Task: estimate the HSE06+SOC result for conduction electrons in MgMoN2 [P63/mmc].
Answer: Seebeck coefficient at 600 K and a carrier concentration of 1e+18 cm⁻³ -659 μV/K, Seebeck coefficient at 600 K and a carrier concentration of 1e+19 cm⁻³ -461 μV/K, Seebeck coefficient at 600 K and a carrier concentration of 1e+20 cm⁻³ -263 μV/K and Seebeck coefficient at 600 K and a carrier concentration of 1e+21 cm⁻³ -79 μV/K

Q: What does r2SCAN meta-GGA give for Bi3W2SbO12 [P1]?
A: The electron–LO-phonon coupling constant αe is 3.53, the electron polaron binding energy is 192 meV, the dimensionless Fröhlich hole–phonon coupling constant is 5.77 and the average LO phonon energy is 51 meV.

Task: estimate the r2SCAN meta-GGA result for YAu3F12 [R-3c].
Answer: largest phonon frequency in the Brillouin zone 673 1/cm and highest long-wavelength LO phonon frequency ωLO 661 1/cm

Q: What does r2SCAN meta-GGA give for Sr3CaO4 [Cmmm]?
A: The strontium phonon band centre is 151 1/cm, the calcium phonon band centre is 202 1/cm and the oxygen phonon band centre is 308 1/cm.

Task: estimate the HSE06+SOC result for holes in Ca2Bi2O2Se3 [C2/m].
Answer: Seebeck coefficient at 300 K and a carrier concentration of 1e+18 cm⁻³ 375 μV/K, Seebeck coefficient at 300 K and a carrier concentration of 1e+19 cm⁻³ 189 μV/K, Seebeck coefficient at 300 K and a carrier concentration of 1e+20 cm⁻³ 77 μV/K and Seebeck coefficient at 300 K and a carrier concentration of 1e+21 cm⁻³ 28 μV/K

Task: estimate the r2SCAN meta-GGA result for La(CO3)F [P-62m].
Answer: pressure coefficient dω/dp of the highest optical phonon 4.9 cm-1/GPa, mode Grüneisen parameter γ of the highest optical phonon 0.38, lowest Grüneisen parameter among modes from 50 cm-1 upward -2.5 and K0 112 GPa
When La(CO3)F (bastnäsite, P-62c) is measured, the bulk modulus is 105 GPa (single crystal, 298 K, third-order Birch-Murnaghan fit, diamond anvil cell XRD).

Task: estimate the r2SCAN+rVV10 and r2SCAN result for W3MoTe4Se4 [P3m1].
Answer: maximum e33 over all directions 0.05 C/m2, longitudinal d_max 0.4 pC/N, largest piezoelectric shear constant d 0.8 pC/N, magnitude of the hydrostatic piezoelectric coefficient dh 0.1 pC/N, longitudinal piezoelectric g constant maximised over direction 2.4 mV m/N and (k_t²)_max 0.0 %

Task: estimate the HSE06+SOC result for electrons in thortveitite-type Ca2As2O7 [C2/m].
Answer: Seebeck coefficient at 900 K and a carrier concentration of 1e+18 cm⁻³ -552 μV/K, Seebeck coefficient at 900 K and a carrier concentration of 1e+19 cm⁻³ -355 μV/K and Seebeck coefficient at 900 K and a carrier concentration of 1e+20 cm⁻³ -171 μV/K

Task: estimate the r2SCAN+SOC result for holes in AgHgSBr [Pmma].
Answer: Seebeck coefficient at 300 K and a carrier concentration of 1e+18 cm⁻³ 695 μV/K, Seebeck coefficient at 300 K and a carrier concentration of 1e+19 cm⁻³ 497 μV/K, Seebeck coefficient at 300 K and a carrier concentration of 1e+20 cm⁻³ 302 μV/K and Seebeck coefficient at 300 K and a carrier concentration of 1e+21 cm⁻³ 126 μV/K

Q: What does PBEsol+SOC give for ThRh2 [P63/mmc]?
A: The EPC constant λ is 0.23, the share of the total EPC constant due to the three lowest-frequency phonon branches is 34 %, the SC transition temperature (Tc) is 0.00 K, the superconducting critical temperature Tc (anisotropic calculation) is 0.00 K, the electronic specific heat coefficient γ including electron-phonon enhancement is 2.2 mJ/(K² mol of formula units) and the Fermi-level density of states g(EF) summed over spin is 0.26 per eV per atom.

Q: What does r2SCAN+U give for norrishite (KLiMn2Si4O12) (T = 600 K)?
A: The a-axis lattice thermal conductivity of a single 100 nm grain is 4.0 W/(m·K), the b-axis κph within one 100 nm crystallite is 4.4 W/(m·K) and the c-axis κph within one 100 nm crystallite is 0.71 W/(m·K).

Task: estimate the r2SCAN+U result for ScSnMoO6 [P42nm] (T = 300 K).
Answer: a-axis lattice thermal conductivity of a single 100 nm grain 8.2 W/(m·K), b-axis κph within one 100 nm crystallite 8.2 W/(m·K) and c-axis κph within one 100 nm crystallite 7.6 W/(m·K)